At the PBE level, the (0001) face of titanium carbide TiC (P63/mmc, hexagonal) (4.3-Å-thick slab) shows an E_vac − E_CBM of 3.55 eV.
At the HSE06@PBE level, the (11-20) face of potassium palladium carbide K2PdC2 (P-3m1, trigonal) (5.2-Å-thick slab) shows an E_vac − E_CBM of 0.68 eV.
According to AM05, a neutral Te vacancy in a sheet of InTe (36-atom cell) has an E_vac − E_CBM of 4.41 eV.
At the PBEsol+D3 level, the (11-20) surface of InAlN2 (P3m1) (4.9 Å film) shows an E_vac − E_CBM of 4.38 eV.
At the HSE06@PBE level, the (001) face of clinopyroxene MgGeO3 (10.3-Å-thick slab) shows an E_vac − E_CBM of 4.22 eV.
According to PBE, the (11-20) face of MgHg2S2Se (P3m1, trigonal) (6.4-Å-thick slab) has an E_vac − E_CBM of 4.44 eV.
At the PBE+D4 level, the (11-20) face of ordered In0.5Ga0.5N (P3m1, trigonal) (8.4-Å-thick slab) shows an E_vac − E_CBM of 4.62 eV.
According to PBE, a nanosheet of WMoSe3Te (remark: doubtful) has an E_vac − E_CBM of 3.99 eV.